First-principles data

- Bi₄Sb₂Te₉ (space group C2/m, no. 12): DFT (LDA) (remark: doubtful: it includes the strain energy of another functional's geometry) enthalpy of formation -0.2 eV per atom
- Zn₃Mg₂O₅ (space group Imm2, no. 44): DFT-r2SCAN (remark: doubtful: it includes the strain energy of another functional's geometry) enthalpy of formation -2.1 eV per atom
- Zn₃CdSe₃Te (space group Cm, no. 8): SevenNet-0 (machine-learned potential) enthalpy of formation -0.6 eV per atom
- LaPtIn (space group P-62m): PET-MAD-S 1.6 (machine-learned potential) enthalpy of formation -1.1 eV per atom
- Ru₂Br₃I₃ (space group Amm2, no. 38): DFT-PBE (remark: doubtful: it includes the strain energy of another functional's geometry) enthalpy of formation -0.3 eV per atom
- CuPt (space group C2/m, no. 12): PET-MAD-S 1.6 (machine-learned potential) enthalpy of formation -0.1 eV per atom
- Zn₄MgS₅ (space group Imm2, no. 44): MACE-MPA-0 (machine-learned potential) enthalpy of formation -0.9 eV per atom
- AlYScN₃ (space group Cc, no. 9): PET-OMAD-S (machine-learned potential) enthalpy of formation -1.6 eV per atom
- In5GaAl3Sb3As6 (space group P31m): DFT-r2SCAN (remark: doubtful: it includes the strain energy of another functional's geometry) enthalpy of formation -0.3 eV per atom
- Ti₃HfSi₈ (space group C222, no. 21): DFT-PBE enthalpy of formation -0.5 eV per atom
- W₃Cr (space group Fm3̄m, no. 225): PET-OMat-S (machine-learned potential) enthalpy of formation 0.1 eV per atom
- SiGe (space group C2/c, no. 15): DFT (LDA) (remark: doubtful: it includes the strain energy of another functional's geometry) enthalpy of formation 0.0 eV per atom
- YScO₃ (space group C2/m, no. 12): optB88-vdW enthalpy of formation -3.9 eV per atom
- CuCaP (space group P6₃/mmc, no. 194): PET-OMat-S (machine-learned potential) enthalpy of formation -0.9 eV per atom
- AlSc₂BP₄ (space group Cm, no. 8): PET-OMat-S (machine-learned potential) enthalpy of formation -0.5 eV per atom
- Bi₃ScO₄Se₂ (space group Amm2, no. 38): SevenNet-0 (machine-learned potential) enthalpy of formation -1.5 eV per atom
- Ga4AlSb5 (space group Imm2): DFT-PBEsol enthalpy of formation -0.1 eV per atom
- Zn₄CdS₅ (space group R3m, no. 160): DFT-PBEsol enthalpy of formation -0.8 eV per atom
- BaCa₂NBi (space group P4/mmm, no. 123): PET-OMAD-S (machine-learned potential) enthalpy of formation -0.9 eV per atom
- La2YAlO6 (space group R-3): MACE-MPA-0 (machine-learned potential) enthalpy of formation -3.5 eV per atom
- Al₃P₂As (space group Cm, no. 8): DFT-PBE enthalpy of formation -0.6 eV per atom
- AuAlNb₆ (space group Pm3̄, no. 200): rev-vdW-DF2 enthalpy of formation -0.2 eV per atom
- Mn3Ir (space group P63/mmc): PET-OMat-S (machine-learned potential) enthalpy of formation -0.2 eV per atom
- cristobalite-type germanium(IV) oxide (space group P4₁2₁2, no. 92): DFT-PBE enthalpy of formation -1.6 eV per atom; vs experiment: GeO2 (quartz type, P3121): formation enthalpy -131.7 kcal/mol, or -1.904 eV/atom
- GeSc₂Te₃S (space group Imm2, no. 44): DFT (LDA) enthalpy of formation -0.9 eV per atom
- Zr3SeS5, sheet: DFT-PBEsol enthalpy of formation -1.5 eV per atom
- In2AlAs3 (space group P3m1): DFT-PBE (remark: doubtful: it includes the strain energy of another functional's geometry) enthalpy of formation -0.3 eV per atom
- rhombohedral diantimony triselenide, two-dimensional (2D) nanosheet, 1-layer: PBE+D3(BJ) enthalpy of formation -0.2 eV per atom
- Mo₅W₂ (space group C2/m, no. 12): MACE-MPA-0 (machine-learned potential) enthalpy of formation 0.0 eV per atom
- Pt2GeSi (space group Pmn21): PET-MAD-S 1.6 (machine-learned potential) enthalpy of formation -0.6 eV per atom
- Sn₂GeSi (space group R3m, no. 160): PET-OMAD-S (machine-learned potential) enthalpy of formation 0.1 eV per atom
- Zn₃Hg₃Te₂SSe₃ (space group P31m, no. 157): DFT-PBE enthalpy of formation -0.4 eV per atom